First-principles data

Rh at the Σ11 (332)[1-10] symmetric tilt grain boundary in bcc Mo, one solute atom per 0.93 nm² by PBEsol (remark: only its sign in r2SCAN was checked against measurements) -> change in ideal work of separation per segregant atom, Rice-Wang thermodynamic model, segregant at its most favourable site on either fracture surface (negative if embrittling) 0.33 eV
Ru substituting for Ti at the coincidence interface of C54 TiSi2(001) with Ti-terminated TiN(111), one solute per 1.38 nm² of interface, 7:19 surface-cell match, rotation angle 4.2°, TiN under -3.1% and -3.6% in-plane strain, a shortest, c longest by r2SCAN (remark: this method missed its lab check; an idealized interface, with no sites tried inside the TiN; may not be fully relaxed; the host has moments that may be an artifact; the interface was relaxed in a higher electronic state; the conductor would break within itself first) -> change in ideal work of separation per segregant atom, Rice-Wang thermodynamic model, segregant on the TiN fracture surface (negative if embrittling) 2.28 eV, solute effect on work of separation, ΔW_sep per unit area, solute on the TiN cleavage surface 0.27 J m⁻²
RuAl (CsCl prototype), Σ5 (210)[001] symmetric tilt GB, Co on Al site, solute concentration at the boundary of 1 atom/1.19 nm² by r2SCAN (remark: not checked against measurements; the host has moments that may be an artifact) -> change in ideal work of separation per segregant atom, Rice-Wang thermodynamic model, segregant at its most favourable site on either fracture surface (negative if embrittling) -0.04 eV, change in the Griffith work of interfacial separation due to the solute (most stable site on either fracture surface) -0.01 J m⁻², surface binding energy of the solute with respect to a substitutional site in bulk RuAl, most stable site on either fracture surface, negative for binding -0.12 eV
Rh segregated at the Σ5 (310)[001] symmetric tilt grain boundary in fcc Cu, solute concentration at the boundary of 1 atom/0.81 nm² by r2SCAN (remark: only its sign was checked against measurements) -> Rice-Wang change in work of separation per solute atom, solute left in its as-cleaved position (negative if embrittling) 0.71 eV, solute-induced change in work of separation, without solute migration to a more stable surface site 0.14 J m⁻²
Ti substituting for Ru at the RuAl(110)/Si-terminated 3C-SiC(111) coincidence interface, one solute atom per 1.64 nm², with SiC strained 0.8% and -1.3% to fit a 13:20 surface-cell match at 16.1° rotation by PBEsol (remark: the same calculation in r2SCAN missed its lab check; an idealized interface, with no sites tried inside the SiC; includes a transfer of charge that parted faces wouldn't have) -> change in ideal work of separation per segregant atom, Rice-Wang thermodynamic model, segregant on the SiC fracture surface (negative if embrittling) 0.67 eV
Cu_Si at the coincidence interface of tetragonal WSi2(110) with 3C-SiC(111) terminated by Si, one solute atom per 0.71 nm², with SiC strained -1.7% and -2.5% to fit a 4:9 surface-cell match at 0.2° rotation by PBEsol (remark: the same calculation in r2SCAN missed its lab check; an idealized interface, with no sites tried inside the SiC) -> change in ideal work of separation per segregant atom, Rice-Wang thermodynamic model, segregant on the WSi2 fracture surface (negative if embrittling) -0.56 eV
Mo at the Ir(111)/β-Si3N4(0001) coincidence interface, one solute atom per 1.60 nm², with Si3N4 strained 3.2% and 3.2% to fit a 25:3 surface-cell match at 30° rotation by RPBE (remark: the same calculation in r2SCAN missed its lab check; an idealized interface, with no sites tried inside the Si3N4; the fracture surfaces are metastable) -> effect of solute on work of separation, per solute atom, Rice-Wang (positive = cohesion-enhancing, negative = embrittling), Ir-side fracture surface carrying the solute 0.03 eV
interstitial boron at the commensurate Ru(0001)/NiAl(110) interface, 1 solute per 0.93 nm², 8:15 surface unit cell match, twist angle 30°, Ru strain -0.2% and -2.2% by PBEsol (remark: the same calculation in r2SCAN missed its lab check; an idealized interface, with no sites tried inside the Ru; the conductor would break within itself first) -> effect of solute on work of separation, per solute atom, Rice-Wang (positive = cohesion-enhancing, negative = embrittling), Ru-side fracture surface carrying the solute 0.30 eV